First-principles data

Formula & Space group & Theory & Volume [Å³ per atom] \\
\hline
ScIrPtSn & No. 119 & DFT-r2SCAN & 16.9 \\